First-principles data

| formula | symmetry | system | theory | remark | result |
|---|---|---|---|---|---|
| iridium (Ir) | Fm-3m | Si on one Ir site paired with O displaced from the center of a second, vacant Ir site, 108-site supercell, 4.53 Å apart, on lattice sites 3.85 Å apart, sharing no host neighbours, O beside 3 Ir | RPBE on rescaled r2SCAN geometries | the same calculation in r2SCAN missed its lab check on indium's pairs in Cu and Ag; may include binding to the vacancy beside O; the interaction reaches far, so further shells and periodic images may matter | binding energy (positive if they attract) -0.105 eV |
| InGaZnO4 in the amorphous state | - | reaction Zn-O + H2 → Zn-H + H-O of one molecule with one Zn-O bond, at one 1.99 Å bond picked for a low product, with the attacked Zn bonded to 4 O, and the leaving O to 1 Ga, 1 Zn and 1 In at angles of 100° and 116° to the bond | r2SCAN+rVV10 | barely checked against measurements; a learned potential made the glass; other bonds change too; probably about 0.2 eV too low, to judge by coupled cluster on molecules; the search is unsure in glasses with a metal; reducing the cations instead may be far more favourable; includes a lasting rearrangement of the glass | transition-state energy (relative to the free gas and the empty glass) 1.25 eV |
| m-hafnium oxide | - | H_i-Ca_Hf, charge 0, spin 1/2, about C1 symmetry, nucleus: Hf with 7 O at 2.04 to 2.24 Å, 3.45 Å from the atom with the most spin, mean of 2 alike | PBEsol on HSE06 geometries | this charge is never the stable one | net spin on the atom (in its Voronoi cell) -0.003 electrons |
| Ga2O3 in the amorphous state | - | Ga atom (bonded to 4 O; 1.92 Å from the defect) at an O vacancy (charge +2; the missing O was bonded to 3 Ga; nearest metals Ga at 1.9 Å, Ga at 2.4 Å, Ga at 2.7 Å, Ga at 3.0 Å and Ga at 3.2 Å) | LAK on r2SCAN geometries | such values missed their lab check; a learned potential made the glass | quadrupole coupling C_Q of ⁷¹Ga -16.2 MHz |
| non-crystalline Ga-Zn oxide of metal composition Ga:Zn = 1:2 | - | Zn atom (bonded to 4 O; 3.46 Å from the defect) at interstitial H (charge +1; as a hydroxyl; nearest metals Zn at 2.3 Å, Zn at 2.4 Å, Ga at 2.5 Å, Zn at 2.5 Å and Zn at 2.5 Å) | r²SCAN | not checked against measurements; a learned potential made the glass; without the cell's charged background, about 0.2 eV higher per unit of positive charge; with the core hole its sign may differ | initial-state Zn 1s binding-energy shift (relative to its element's mean in the defect-free film) 0.42 eV; initial-state Zn 1s binding-energy shift (relative to the same atom without the defect) 0.12 eV |
| amorphous In-Ga-Zn oxide (In:Ga:Zn = 1:3:6) | - | O atom (neighbours Zn at 1.91 Å (which has 4 O), Zn at 1.94 Å (4 O), In at 2.14 Å (5 O), In at 2.37 Å (4 O); 3.3 Å from the defect) at an O vacancy holding one H (charge -1; as H on metal; the missing O was bonded to 3 In and 1 Zn; nearest metals In at 2.1 Å, Zn at 2.3 Å, In at 2.4 Å, In at 2.4 Å and In at 3.1 Å) | r²SCAN | such values missed their lab check; a learned potential made the glass; it may ionize in a larger cell; metals trap two of the electrons, and in HSE06 such forms are almost never as stable as charge +1 | quadrupole coupling C_Q of ¹⁷O 1.60 MHz; field-gradient asymmetry η 0.77 |
| clean (111) surface of platinum | - | C atom (in C11H10Co2O5; bonded to O and Co; C-O 1.14 Å, C-Co 1.75 Å) of the adsorbed product of the step CCTBA → CO* + C11H10Co2O5* (CCTBA dissociates at its Co-C bond), coverage 0.94 per nm² | r2SCAN on r2SCAN+rVV10 geometries | the program warned about the relaxation's electronic state; the product may have lower forms | Bader charge of C (ground state) 1.02 e; Bader charge of C (with the core hole, counting its charge) 0.40 e; adsorbate's gain of Bader electrons with the core hole (which overstates the charge transfer) 0.97 |
| quartz-type germanium dioxide | - | F_O-Al_Ge, in its lowest form at each charge | DD-r2SCAN | not checked against measurements | lowest principal value of the elastic dipole (positive if it expands the crystal) (charge 0) -0.7 eV; middle principal value of the elastic dipole (positive if it expands the crystal) (charge 0) 0.7 eV; highest principal value of the elastic dipole (positive if it expands the crystal) (charge 0) 3.1 eV |
| tungsten disilicide (WSi2) | I4/mmm | V_Si–Cl complex, Cl next to 5 W and 5 Si | r²SCAN | rough, from a coarse k-mesh | relaxation volume 5.8 Å³ |
| initially bare diamond(100), with symmetric dimers (2×1), after adsorbing 11.9 HF per nm² | - | removal of one surface atom as CF(g), 1.01 nm² cell | HSE06//r2SCAN+rVV10 | not checked against measurements; an upper bound; r2SCAN+rVV10's magnetism here may be an artefact | removal energy (at the easiest site found, with any ligands taken from the surface) 9.31 eV |
| the reaction Al(Me-amd)(CH3)2* → Al(CH3)2* + Me-amd* on Al/Cu-terminated θ-CuAl2(101) | - | Me-amd: N,N'-dimethylacetamidinate | optB88-vdW//rev-vdW-DF2 | this method puts whole depositions too far uphill | reaction energy (each species adsorbed separately) 0.22 eV |
| reaction Co(CH3N(CH3)CH2CHN(CH3)CH3)Cl* → CoCl* + CH3N(CH3)CH2CHN(CH3)CH3* on Co(0001) | - | - | optB88-vdW//rev-vdW-DF2 | this method puts whole depositions too far uphill | reaction energy (each species adsorbed separately) 0.10 eV |